Task: estimate the DFT (r2SCAN) result for the (31-44) twin boundary in titanium with the hexagonal close-packed structure (remark: not checked against measurements).
Answer: perfect-crystal cleavage energy for the planes of the boundary 4.16 J/m²